First-principles data

r2SCAN+rVV10 gives Fm-3m ThP(100) on Cmc21 Gd3GaO6(110) (remark: this method failed a lab check: work of separation) an ideal work of separation of 1.31 J/m2.
r2SCAN+rVV10 predicts that Rh(001) on CaWO4(112) (scheelite structure) (remark: this method failed a lab check: a work of adhesion's change between two substrates) has an ideal work of separation of 1.01 J/m2, a W_adh (upper limit 2 × metal surface energy) of 1.01 J/m2 and an equilibrium contact angle of 132 °.
r2SCAN+rVV10 gives the interface between Co(0001) and Sr2TiO4(001) (K2NiF4 structure) (remark: this method failed a lab check: a work of adhesion's change between two substrates) an ideal work of separation of 1.13 J/m2, a W_adh (upper limit 2 × metal surface energy) of 1.13 J/m2 and an equilibrium contact angle of 124 °.
r2SCAN+rVV10 predicts that P63mc InN(10-10) on Pbca ZnAs(001) has an ideal work of separation of 1.81 J/m2, a closest atomic contact across the interface of 1.95 Å and an interface dipole Δ of -0.25 eV.
r2SCAN+rVV10 gives hexagonal YInO3(10-10)/cubic SrSe(100) an ideal work of separation of 1.57 J/m2, a closest atomic contact across the interface of 2.45 Å and an interface dipole Δ of -0.12 eV.
r2SCAN+rVV10 gives orthorhombic Si2CN4(100)/cubic Th3P4(110) an ideal work of separation of 1.34 J/m2, a closest atomic contact across the interface of 2.18 Å and an interface dipole Δ of 1.18 eV.
r2SCAN+rVV10 predicts that cubic IrAs3(100)/cubic Si(100) has an ideal work of separation of 2.28 J/m2, a closest atomic contact across the interface of 2.31 Å and an interface dipole Δ of 0.67 eV.
r2SCAN+rVV10 predicts that double-layer TaPd2Te3 (remark: this method failed a lab check: work of separation) has a W_sep of 0.378 J/m2.
r2SCAN+rVV10 gives cubic NdSe(100)/tetragonal AgAlSe2(101) (remark: this method failed a lab check: work of separation) an ideal work of separation of 1.02 J/m2.
r2SCAN+rVV10 predicts that Fm-3m Co(111) on R-3m Sb(0001) has an ideal work of separation of 1.65 J/m2, a closest atomic contact across the interface of 2.63 Å and a contact potential difference (CPD) of 0.88 eV.
r2SCAN+rVV10 gives hexagonal Pt2B(0001)/rhombohedral La2GeI2(0001) (remark: this method failed a lab check: work of separation) an ideal work of separation of 0.50 J/m2.
r2SCAN+rVV10 gives tetragonal Mg2NF(001)/cubic ZnSe(110) an ideal work of separation of 0.45 J/m2, a closest atomic contact across the interface of 2.00 Å and an interface dipole Δ of -1.08 eV.
r2SCAN+rVV10 gives trigonal Mg3Sb2(0001)/monoclinic VS4(11-1) an ideal work of separation of 0.40 J/m2, a closest atomic contact across the interface of 2.68 Å and an interface dipole Δ of 0.17 eV.
r2SCAN+rVV10 predicts that tetragonal Mo2N(001)/tetragonal Cs2HgO2(001) (remark: this method failed a lab check: work of separation) has an ideal work of separation of 1.80 J/m2.
r2SCAN+rVV10 gives trigonal Ta2C(01-11)/orthorhombic Ba3P4(110) (remark: this method failed a lab check: work of separation) an ideal work of separation of 1.93 J/m2.
r2SCAN+rVV10 gives cubic Co2MnSi(110)/cubic VIr3(110) an ideal work of separation of 5.13 J/m2, a closest atomic contact across the interface of 2.45 Å and a contact potential difference (CPD) of 0.04 eV.